DFT results

compound, symmetry, case, method, remark, formation energy from the elements [eV per atom]
Mg2LaNi, Cmcm, -, BEEF-vdW, -, -0.27
In2Si2O7, P21/c, -, MACE-MPA-0 (machine-learned potential), -, -2.41
VAu3, Pm-3m, -, RPA@PBEsol, doubtful: it includes the strain energy of another functional's geometry, 0.07
GeBi2S4, I-4m2, -, GGA-PBEsol, -, -0.25
SnGe6Si, Amm2, -, GGA-PBEsol, -, 0.04
K4Cu2PSb, Amm2, -, WC, doubtful: it includes the strain energy of another functional's geometry, -0.31
Al2TaNbO8, P2, -, LDA, doubtful: it includes the strain energy of another functional's geometry, -3.26
Cu2ZnZrSe4, Aem2, -, GGA-PBEsol, -, -0.53
Y2HgAl, P4/mmm, -, GGA-PBEsol, -, -0.52
stibivanite (Sb2VO5), C2/c, "spin-polarized, FM", r²SCAN, -, -1.92
ordered BaSi1.5Ge0.5, Imm2, -, LDA, doubtful: it includes the strain energy of another functional's geometry, -0.43
In3GaAl2Sb6, Pmm2, -, r²SCAN, -, -0.23
YScAu2Pb2, P3m1, -, MS-PBEl, -, -0.68
Nb3SnO6, P6322, -, GGA-PBEsol, -, -2.31
MgHg2Be2Se5, I-4m2, -, AM05, doubtful: it includes the strain energy of another functional's geometry, -0.57
Cs2HfI3Cl3, Fmm2, -, HSE, -, -1.82
CdSnO3, R32, -, GGA-PBEsol, -, -1.48
TaNi2Al3, P4/mmm, -, r²SCAN, -, -0.57
Y3Pd2Cd4, C2/m, -, PET-OMAD-S (machine-learned potential), -, -0.54
Ga5N2PBi2, R3m, -, r²SCAN, -, -0.05
Y3Ru2Zn4, C2/m, -, LDA, doubtful: it includes the strain energy of another functional's geometry, -0.30
NaScTe2, P63/mmc, -, SevenNet-0 (machine-learned potential), -, -1.23
Mn3Sn, P63/mmc, -, MACE-MPA-0 (machine-learned potential), -, 0.09
Mg7CdSi4, P-43m, -, LDA, doubtful: it includes the strain energy of another functional's geometry, -0.11
TaRh3, P63/mmc, -, WC, doubtful: it includes the strain energy of another functional's geometry, -0.60
Ti2Co8Zn3InGa2, I4/mmm, -, PET-OMat-S (machine-learned potential), -, -0.22
AuSi2, I4/mmm, -, TM, doubtful: it includes the strain energy of another functional's geometry, 0.41
Ti2TaOs, P4/mmm, -, MS1, doubtful: it includes the strain energy of another functional's geometry, -0.35
Y2ZrO3, P-3m1, -, GGA-PBEsol, -, -2.79
LaV2Si2C, P4/mmm, -, vdW-DF2, -, -0.48
Ti3IrPt2Si3, P3m1, -, HSE, doubtful: it includes the strain energy of another functional's geometry, -0.68
PtPd3Ge2, P-6m2, -, LAK, doubtful: it includes the strain energy of another functional's geometry, -0.31